Computed values

hydroxylated α-Al2O3(0001) termination with 15.3 μ-OH/nm², Al atom (in AlCl; bonded to Cl, and to 3 O of the surface) of the adsorbed product of the step O-H* + O-AlMeCl* → (O)2AlCl* + CH4 (earlier: AlMe2Cl monomer binds at O-H and loses Me as CH4), adsorption density 0.73 nm⁻² by HSE06 ΔSCF on r2SCAN+rVV10 geometries (remark: not checked against measurements; the product may have lower forms) => ΔBE(Al 2p3/2) vs. Al bonded to 2 C and Cl in AlMe2Cl(g) -2.46 eV